Formula; Space group; System; Method; Remark; Result
Ag3SO4F; P-43m; -; DFT-HSE06; -; theoretical band gap 2.62 eV
yttrium niobium germanide (YNbGe); P4/nmm; -; DFT-PBEsol; -; lowest optical phonon at the zone centre (negative if imaginary) 110.8 cm⁻¹
Y2SSe2; Immm; -; DFT-PBEsol; -; mean electron mass 0.39 electron masses
AgF2H; P63/mmc; +4.5% shear strain between [1-100] and [0001]; r²SCAN+D3(BJ); -; "lowest optical phonon at the zone centre (negative if imaginary) 12.84 cm⁻¹; mean electronic relative permittivity 2.321; long-wavelength refractive index (mean over directions) 1.523"
SrCaSn2N4; P4mm; -; PET-OMAD-S (machine-learned potential); doubtful: the cell is unstable against strain in DFT; "elastic constant C11 75.55 GPa; elastic constant C12 182.6 GPa; elastic constant C13 58.16 GPa; elastic constant C33 192.4 GPa; elastic constant C44 -101.4 GPa"
HgGeSb2; R-3m; -; DFT-r2SCAN; -; energy of formation 0.18 eV per atom
Cd3Zn2S3Se2; R3m; -; DFT-r2SCAN; -; "lowest optical phonon at the zone centre (negative if imaginary) 28.81 cm⁻¹; mean lattice thermal conductivity at 300 K 8.732 W/(m K); lattice thermal conductivity across the c axis at 300 K 9.616 W/(m K); mean lattice thermal conductivity at 300 K with a single isotope of each element 9.078 W/(m K)"
calcium nickel fluoride (CaNiF6); R-3; +1.5% uniaxial strain along [1-100]; DFT-PBEsol; -; static permittivity 6.1
hexagonal tungsten carbide; -; +2.25% shear strain between [0001] and [11-20]; DFT-r2SCAN; -; lowest optical phonon at the zone centre (negative if imaginary) 554.1 cm⁻¹
cesium rubidium potassium arsenide (CsRb3K2As2); P3m1; at 1 GPa; BEEF-vdW; -; density of states within about 0.2 eV of the Fermi level 0.581 states/eV per atom
NaGaGeSe4; I-4; -; DFT-r2SCAN; -; static permittivity 8.3
mercury lead sulfide (HgPbS); P3m1; -; DFT-r2SCAN; -; energy of formation -0.34 eV per atom
cadmium magnesium zinc sulfide (Cd2Mg3ZnS6); Cm; -; DFT-r2SCAN; -; volume 23.0 Å³ per atom
Mg3ZnCd; Imm2; -; LAK; -; density of states within about 0.2 eV of the Fermi level 0.271 states/eV per atom
strontium tin sulfide (SrSnS2); P4/mmm; -; DFT-HSE06; -; theoretical band gap 0.32 eV
intermetallic Ca2AuAg; P4/mmm; -; DFT-PBEsol; -; "lowest optical phonon at the zone centre (negative if imaginary) 30.73 cm⁻¹; resistivity from phonons at 300 K (in the basal plane) 10.61 μΩ cm; resistivity from phonons at 300 K (along c) 10.72 μΩ cm; electron-phonon coupling constant λ 0.346; electrons' mean free path at 300 K 9.268 nm"
CsK2TlCl4; P2/m; -; HISS; -; volume 34.7 Å³ per atom
yttrium nickel phosphide (YNiP2); I-4m2; -; DFT-HSE06; -; "density of states within about 0.2 eV of the Fermi level 0.247 states/eV per atom; mean Fermi velocity 7.712 10⁵ m/s; shear modulus (Hill average) 86.53 GPa; Young's modulus (Hill average) 211.9 GPa; elastic constant C11 224.4 GPa; elastic constant C12 82.94 GPa"
cobalt indium antimonide (CoInSb); F-43m; -; DFT-r2SCAN; -; resistivity at 300 K 19.5 μΩ cm
potassium cyanide (KCN); Cc; -; GW (G0W0 from r²SCAN); -; theoretical band gap 9.53 eV
CN; Pnnm; -; r²SCAN+D3(BJ); -; volume 6.1 Å³ per atom
calcium zinc oxide (CaZn7O8); P3m1; -; evGW0@r²SCAN; -; theoretical smallest direct gap 3.019 eV
lanthanum gadolinium cobalt boride (LaGdCo6B4); P6/mmm; -; BEEF-vdW; -; net moment 0.58 μB per atom
intermetallic MgAg2Sn; P4/mmm; -; HISS; -; bulk modulus 71 GPa